DFT results

Compound, Space group, Case, Method, Remark, Result
Ag₂RbFrTe₂, "P-3m1, #164", under 4.5 GPa pressure, PET-MAD-S 1.6+D3(BJ) (machine-learned potential), -, lowest optical-branch frequency at the BZ center (negative for an imaginary mode) 35.48 cm⁻¹
1T-titanium disulphide, -, "[1-100], [11-20] shear strain component = +3.6%", GFN1-xTB (tight binding), -, lowest optical-branch frequency at the BZ center (negative for an imaginary mode) 216.7 cm⁻¹
NbCoSn, F-43m, -, LDA, -, lowest optical-branch frequency at the BZ center (negative for an imaginary mode) 217.9 cm⁻¹
Pb₃Si₅, "I-42m, #121", at the lattice parameters of Sn₃Si₅, SevenNet-0 (machine-learned potential), -, lowest optical-branch frequency at the BZ center (negative for an imaginary mode) 32.31 cm⁻¹
Ba2LaTaO6, R-3, "-3% biaxial strain in the (0001) plane, other dimensions held", GGA-PBEsol, -, lowest optical-branch frequency at the BZ center (negative for an imaginary mode) -65.59 cm⁻¹; one-third of the trace of the high-frequency dielectric tensor 4.783; directionally averaged long-wavelength refractive index 2.187; birefringence n∥ − n⊥ relative to the optic axis -0.035
Zn₅SSe₃Te, "Imm2, #44", -, Stillinger-Weber (force field), -, lowest optical-branch frequency at the BZ center (negative for an imaginary mode) 56.62 cm⁻¹
TaNi, P4/mmm, -, GGA-PBEsol, -, lowest optical-branch frequency at the BZ center (negative for an imaginary mode) 173.6 cm⁻¹; phonon contribution to the basal-plane electrical resistivity at 300 K 15.42 μΩ-cm; c-axis resistivity due to electron-phonon scattering at 300 K 14.83 μΩ-cm; electron-phonon coupling strength λ 0.606; mean free path of electrons at 300 K 4.308 nm
ZnSr₅O₆, "C2/m, #12", -, MACE-MPA-0 (machine-learned potential), -, lowest optical-branch frequency at the BZ center (negative for an imaginary mode) -114.4 cm⁻¹
ZnNbZr, "I4mm, #107", -, PET-MAD-S 1.6 (machine-learned potential), -, lowest optical-branch frequency at the BZ center (negative for an imaginary mode) 125.3 cm⁻¹
CaSr₄Ba, "P4/mmm, #123", -, r²SCAN, -, lowest optical-branch frequency at the BZ center (negative for an imaginary mode) 48.77 cm⁻¹
half-Heusler BiFeNb, -, -, PET-OMat-S+D3(BJ) (machine-learned potential), -, "lowest optical-branch frequency at the BZ center (negative for an imaginary mode) 186.1 cm⁻¹; lattice thermal conductivity at 300 K, averaged over x, y and z 21.84 W/m-K; isotopically pure lattice thermal conductivity κ_pure at 300 K, averaged over x, y and z 21.87 W/m-K"
Sn₃SrO₄, "P-62c, #190", -, MACE-MPA-0 (machine-learned potential), -, lowest optical-branch frequency at the BZ center (negative for an imaginary mode) -119.3 cm⁻¹
SnCaAg₂S₄, "I-42m, #121", -, PET-MAD-S 1.6 (machine-learned potential), -, lowest optical-branch frequency at the BZ center (negative for an imaginary mode) 24.71 cm⁻¹
Mo3N, P6322, -, GGA-PBEsol, -, lowest optical-branch frequency at the BZ center (negative for an imaginary mode) 127.5 cm⁻¹
mercury(II) metavanadate, "C2/m, #12", -, r²SCAN, -, lowest optical-branch frequency at the BZ center (negative for an imaginary mode) 73.51 cm⁻¹
Pd₄W, "R-3m, #166", -, r²SCAN, -, lowest optical-branch frequency at the BZ center (negative for an imaginary mode) 51.13 cm⁻¹
AlY₂Si₂, "Immm, #71", biaxially strained by -0.5% in the (001) plane, HSE, -, lowest optical-branch frequency at the BZ center (negative for an imaginary mode) 153.2 cm⁻¹
La₂SrTe₂F₄, "I4/mmm, #139", -, r²SCAN, -, lowest optical-branch frequency at the BZ center (negative for an imaginary mode) 61.79 cm⁻¹
L12 Ni₃Pt, "Pm-3m, #221", biaxially strained by +1% in the (001) plane, GGA-PBEsol, -, lowest optical-branch frequency at the BZ center (negative for an imaginary mode) 153.7 cm⁻¹
VSnSSe3, Cm, -, r2SCAN+D3(BJ), "doubtful: the cells may differ in a second way, such as a distortion that only some of them made, so their differences needn't come from the stated change", lowest optical-branch frequency at the BZ center (negative for an imaginary mode) 24.99 cm⁻¹
D022 Ni₃Ta, "I4/mmm, #139", biaxially strained by -1.2% in the (001) plane, EAM (force field), -, lowest optical-branch frequency at the BZ center (negative for an imaginary mode) 158.6 cm⁻¹
Ta10VMo, C2/m, -, r²SCAN, -, lowest optical-branch frequency at the BZ center (negative for an imaginary mode) 85.17 cm⁻¹
HfTiNbIn, P4mm, -, GGA-PBEsol, -, lowest optical-branch frequency at the BZ center (negative for an imaginary mode) 116.8 cm⁻¹
Sr3Ti2ZrO9, P-3m1, -1.2% biaxial strain in the (0001) plane, GGA-PBEsol, -, lowest optical-branch frequency at the BZ center (negative for an imaginary mode) -55.03 cm⁻¹; one-third of the trace of the high-frequency dielectric tensor 5.613; directionally averaged long-wavelength refractive index 2.369; birefringence n∥ − n⊥ relative to the optic axis 0.014